First-principles data

tetragonal SnSe<sub>2</sub> (tin(IV) selenide) (#122) (-4.5% uniaxial deformation along [110], cell otherwise fixed) was studied in hybrid DFT (HSE06), where its frequency of the lowest Γ-point optical mode (negative values denote imaginary frequencies) equals 41.50 cm^-1.
SrS2 (C2/c) was studied in DFT (r2SCAN), where its mean Sr-site bond distance (CN = 8) equals 3.065 Å.
Nb3Ru2Cu (P4/mmm) was studied in TPSS (remark: doubtful: it includes the strain energy of another functional's geometry), where its ΔE<sub>f</sub> equals -0.07 eV/atom.
Within DFT (LDA), BaPdP (P63/mmc) is found to have a cell volume per atom of 23.0 Å^3/atom.
3R-silver gallium oxide was studied in hybrid DFT (HSE06), where its Γ-point frequency of the computational cell's topmost phonon branch equals 675.1 cm^-1.
trigonal SnTiZrSe<sub>6</sub> (#156) was studied in LDA (VWN), where its DOS within ~0.2 eV of E<sub>F</sub> equals 0.144 states/eV per atom.
monoclinic ZnAg<sub>2</sub>SiSe<sub>2</sub>S<sub>2</sub> (#7) was studied in DFT (LDA) (remark: doubtful: it includes the strain energy of another functional's geometry), where its ΔE<sub>f</sub> equals -0.42 eV/atom.
tetragonal Ga<sub>2</sub>CuPd (#123) (keeping the PdCuAl<sub>2</sub> lattice) was studied in DFT-PBEsol, where its DOS within ~0.2 eV of E<sub>F</sub> equals 0.222 states/eV per atom, its free-carrier plasma energy averaged over all directions equals 7.173 eV, its ω<sub>p</sub> (basal plane) equals 7.313 eV, its c-axis Drude plasma frequency equals 6.883 eV, its orientationally averaged ρλ figure of merit equals 11.01 10⁻¹⁶ Ω m² and its ρλ perpendicular to the c-axis equals 10.69 10⁻¹⁶ Ω m².
monoclinic SbAs<sub>3</sub>S<sub>2</sub>Se<sub>4</sub> (#8) was studied in rVV10, where its Voigt–Reuss–Hill shear modulus equals 19.87 GPa, its Young's modulus E in the Hill approximation equals 48.58 GPa, its Γ-point frequency of the computational cell's topmost phonon branch equals 241.2 cm^-1 and its isotropic Poisson ratio (VRH) equals 0.222.
Within vdW-DF2, trigonal Ti<sub>2</sub>Hf<sub>2</sub>SSe<sub>7</sub> (#156) (under biaxial strain of -1% in the (0001) plane) is found to have a cell volume per atom of 25.7 Å^3/atom.
Li4AgCl5 (R3m) was studied in vdW-DF-C09 (remark: without LO-TO splitting), where its highest-frequency Γ mode without LO–TO splitting equals 439 cm^-1.
LaLuScAu3 (I4/mmm) was studied in MACE-MPA-0 (machine-learned potential), where its frequency of the lowest Γ-point optical mode (negative values denote imaginary frequencies) equals 23.77 cm^-1.
rhombohedral ZnSr (#166) was studied in DFT (LDA), where its cell volume per atom equals 31.2 Å^3/atom.
Within GW (G0W0 from HSE06), orthorhombic GeZr<sub>2</sub>TiO<sub>8</sub> (#35) (keeping the HfZr<sub>2</sub>TiO<sub>8</sub> lattice) is found to have a calculated direct gap E<sub>g</sub>,dir of 4.064 eV.
Within PBEsol+SOC, B2 cobalt aluminide (#221) is found to have a DOS within ~0.4 eV of E<sub>F</sub> of 0.502 states/eV per atom.
Within DFT (r2SCAN), orthorhombic CuCsClI (#63) is found to have a ΔE<sub>f</sub> of -1.30 eV/atom.
Within GAM, tetragonal CuCdLa<sub>2</sub> (#123) is found to have a DOS within ~0.2 eV of E<sub>F</sub> of 1.439 states/eV per atom and a mean Fermi speed of 2.302 10⁵ m/s.
trigonal W<sub>5</sub>Ta<sub>4</sub> (#164) was studied in EAM (force field), where its stiffness matrix element C44 equals 101.9 GPa, its isotropic Poisson ratio (VRH) equals 0.307, its isotropic aggregate V<sub>P</sub> equals 4.665 km/s, its polycrystalline transverse sound velocity equals 2.460 km/s and its θ<sub>D</sub> from elastic constants equals 320.4 K.
Within DFT (r2SCAN), monoclinic Rb<sub>5</sub>Cs<sub>3</sub>Se<sub>4</sub> (#6) is found to have a ΔE<sub>f</sub> of -1.25 eV/atom.
Within rVV10, TiSeHI (R3m) is found to have a reciprocal of the direction-averaged inverse hole effective mass of 1.669 mₑ, a Voigt–Reuss–Hill shear modulus of 22.23 GPa, a Young's modulus E in the Hill approximation of 56.93 GPa, a stiffness matrix element C11 of 128.1 GPa and a stiffness matrix element C12 of 43.74 GPa.
Fr₂RbBiH₂F₄ (I4/mmm, tetragonal) was studied in r²SCANh, where its calculated direct gap E<sub>g</sub>,dir equals 3.421 eV.
Within r²SCAN+rVV10, rhombohedral TlBaSCl (#160) is found to have a Γ-point frequency of the computational cell's topmost phonon branch of 210.8 cm^-1.
monoclinic B<sub>4</sub>As<sub>3</sub>P (#8) was studied in DFT (r2SCAN), where its ρ<sub>calc</sub> equals 4.718 g/cm3, its average nearest-neighbor distance ⟨d<sub>NN</sub>⟩ equals 2.017 Å, its cell parameter a equals 12.42 Å, its cell length b equals 3.322 Å, its length of lattice vector c equals 5.754 Å and its conventional unit-cell parameter β equals 117.6 °.
Within DFT (r2SCAN), tetragonal Sn<sub>2</sub>InAg (#123) (sheared by +4.5% between the [100] and [001] axes) (remark: doubtful) is found to have an elastic strain energy of 0.474 meV per atom.
HfRh2Cu (P4/mmm) was studied in HSE12, where its cell volume per atom equals 14.6 Å^3/atom.
CaAg2Se2 (P-3m1) was studied in MACE-MPA-0 (machine-learned potential) (remark: without LO-TO splitting), where its highest-frequency Γ mode without LO–TO splitting equals 168 cm^-1.
CuGePSe (R3m) was studied in hybrid DFT (HSE06), where its cell volume per atom equals 20.5 Å^3/atom.
monoclinic Hg<sub>6</sub>S<sub>5</sub>Se (#12) was studied in hybrid DFT (HSE06) (remark: without LO-TO splitting), where its highest-frequency Γ mode without LO–TO splitting equals 236 cm^-1.
Within DFT (r2SCAN), orthorhombic AuPdRhZr (#47) is found to have a cell parameter a of 3.827 Å, a cell length b of 4.020 Å, a length of lattice vector c of 4.233 Å, a ρ<sub>calc</sub> of 12.69 g/cm3, an average nearest-neighbor distance ⟨d<sub>NN</sub>⟩ of 2.775 Å and a d<sub>min</sub>(Zr–first shell) of 2.775 Å.
monoclinic TiHf<sub>2</sub>SSe<sub>5</sub> (#8) (at a pressure of 1.5 GPa) was studied in rVV10 (remark: without LO-TO splitting), where its highest-frequency Γ mode without LO–TO splitting equals 288 cm^-1.
rhombohedral Ge<sub>5</sub>SiN<sub>8</sub> (#166) was studied in DFT-PBEsol, where its stiffness matrix element C13 equals 83.86 GPa, its stiffness matrix element C33 equals 561.5 GPa, its stiffness matrix element C44 equals 155.8 GPa, its isotropic Poisson ratio (VRH) equals 0.206, its Vickers hardness (empirical model) equals 26.98 GPa and its isotropic aggregate V<sub>P</sub> equals 8.839 km/s.
Within DFT (r2SCAN), trigonal Au<sub>9</sub>Ni<sub>2</sub>Li (#164) (keeping the LiPd<sub>2</sub>Au<sub>9</sub> lattice) (remark: without LO-TO splitting) is found to have a highest-frequency Γ mode without LO–TO splitting of 270 cm^-1.